First-principles data

Compound, Space group, Theory, Result, expt.
CsSc4FeIrTe2, P4/mmm, DFT (r2SCAN), calculated density 5.59 g cm⁻³; energy above the lowest-energy combination of other phases 39 meV/atom; atomisation energy per atom 4.62 eV atom⁻¹; electronic density of states at the Fermi level N(EF) 0.49 per eV per atom, -
Tl2TiF6, P-3m1, DFT (r2SCAN), calculated density 6.53 g cm⁻³; energy above the lowest-energy combination of other phases -33 meV/atom; atomisation energy per atom 4.57 eV atom⁻¹, -
Nb2S3, "Pc, No. 7", DFT (r2SCAN), calculated density 5.11 g cm⁻³; energy above the lowest-energy combination of other phases 59 meV/atom; atomisation energy per atom 5.63 eV atom⁻¹; electronic density of states at the Fermi level N(EF) 0.30 per eV per atom, Nb2S3 (phase not stated): density = 5.9 g/cm³ (pycnometry)
Ta8SiBSb4H2, "I422, No. 97", DFT (r2SCAN), calculated density 12.29 g cm⁻³; energy above the lowest-energy combination of other phases 374 meV/atom; atomisation energy per atom 5.58 eV atom⁻¹; electronic density of states at the Fermi level N(EF) 0.59 per eV per atom, -
CuAu, "Pmma, No. 51", DFT (r2SCAN), calculated density 14.88 g cm⁻³; energy above the lowest-energy combination of other phases -4 meV/atom; atomisation energy per atom 3.71 eV atom⁻¹; electronic density of states at the Fermi level N(EF) 0.30 per eV per atom, "CuAu (tetra-auricupride, P4/mmm): density = 15.03 g/cm³"
Li2PbW2TeO12, "P2/c, No. 13", r2SCAN+U, calculated density 7.25 g cm⁻³, -
Co4NiPt4, "C2/m, No. 12", DFT (r2SCAN), calculated density 15.14 g cm⁻³; energy above the lowest-energy combination of other phases 63 meV/atom; atomisation energy per atom 5.21 eV atom⁻¹; electronic density of states at the Fermi level N(EF) 0.73 per eV per atom, -
ZnSiN2, P-4m2, DFT (r2SCAN), calculated density 4.95 g cm⁻³; energy above the lowest-energy combination of other phases 102 meV/atom; atomisation energy per atom 4.79 eV atom⁻¹, -
NdYB2N4, "C2, No. 5", DFT (r2SCAN), calculated density 5.51 g cm⁻³; energy above the lowest-energy combination of other phases 18 meV/atom, -
SrGaSbO, "R3m, No. 160", r2SCAN+rVV10, calculated density 5.24 g cm⁻³; energy above the lowest-energy combination of other phases -47 meV/atom; atomisation energy per atom 4.33 eV atom⁻¹, -
NaLiLa4Co2O12, "P-1, No. 2", DFT (r2SCAN), calculated density 6.31 g cm⁻³; energy above the lowest-energy combination of other phases 24 meV/atom; atomisation energy per atom 5.63 eV atom⁻¹, -
GeSe2, "P21/c, No. 14", r2SCAN+rVV10, calculated density 4.63 g cm⁻³; atomisation energy per atom 3.45 eV atom⁻¹, "GeSe2 (layered, α-GeS2 type, P21/c): density = 4.39 g/cm³; GeSe2 (phase not stated): cohesive energy = 3.14 eV per atom (heats of formation)"
TaS, "P21/m, No. 11", r2SCAN+rVV10, calculated density 11.41 g cm⁻³; atomisation energy per atom 6.46 eV atom⁻¹; electronic density of states at the Fermi level N(EF) 0.529 per eV per atom, TaS (phase not stated): density = 9.2 g/cm³
Ti2PtBN, R-3m, DFT (r2SCAN), calculated density 9.43 g cm⁻³; atomisation energy per atom 6.49 eV atom⁻¹; electronic density of states at the Fermi level N(EF) 0.48 per eV per atom, -
PbBeF4, "Pnma, No. 62", r2SCAN+rVV10, calculated density 6.53 g cm⁻³; energy above the lowest-energy combination of other phases -36 meV/atom; atomisation energy per atom 4.85 eV atom⁻¹, -
layered LiNbO2, -, DFT (r2SCAN), calculated density 5.63 g cm⁻³; energy above the lowest-energy combination of other phases 57 meV/atom; atomisation energy per atom 5.97 eV atom⁻¹, -